* monoclinic (NO)(PF₆) (No. 8): HSE06+D3 formation energy -2.05 eV per atom
* AlSi8S (P-3m1): rev-vdW-DF2 formation energy -0.18 eV per atom
* monoclinic V₆C₅ (No. 12): r2SCAN formation energy -0.66 eV per atom
* triclinic Cs₄NaSn₈TeI₃Cl₁₆ (No. 1): HSEsol formation energy -1.25 eV per atom
* monoclinic CsK₃Fe₄Si₄O₁₆ (No. 4): r2SCAN+U+rVV10 formation energy -2.42 eV per atom
* Na4MgHgF8 (F-43m): r2SCAN formation energy -2.79 eV per atom
* tetragonal Tb₂Au₂Sn (No. 127): r2SCAN formation energy -0.94 eV per atom
* tetragonal Fe₄Ni₃Cu (No. 139): r2SCAN formation energy -0.05 eV per atom
* Nb4MoGaAl2 (I4/mcm): r2SCAN formation energy -0.31 eV per atom
* chalcopyrite BeSiAs₂: r2SCAN formation energy -0.29 eV per atom
* hexagonal WNiB (No. 189): r2SCAN formation energy -0.28 eV per atom
* tetragonal LaCoGe (No. 129): r2SCAN formation energy -0.60 eV per atom